First-principles data

Compound	Case	Method	Remark	Lower limit of log10 of the uptake rate on H-terminated SiGe over that on SiO2 (150 °C)	Lower limit of log10 of the uptake rate on H-terminated SiGe over that on SiO2 (250 °C)	Lower limit of log10 of the uptake rate on H-terminated SiGe over that on SiO2 (350 °C)	Upper limit of log10 of the uptake rate on H-terminated SiGe over that on SiO2 (150 °C)	Upper limit of log10 of the uptake rate on H-terminated SiGe over that on SiO2 (250 °C)	Upper limit of log10 of the uptake rate on H-terminated SiGe over that on SiO2 (350 °C)
(2×1)-reconstructed Si0.5Ge0.5(100) with every dimer atom capped by one H, versus a-SiO2 bearing 4.1 OH nm⁻²	initial uptake of RuO4 with no inhibitor, under 10 Pa of precursor	transition-state theory on r2SCAN+rVV10 (no better than guessing on published processes)	this method missed its lab check on sticking probabilities; first steps on ideal surfaces, not a film's selectivity; one patch of a glass that a learned potential made; the limits are for a further step that takes 1 s or no time; the slab has a lower form; this approach missed its lab check on selectivity	11.2	9.5	8.3	23.2	21.6	20.3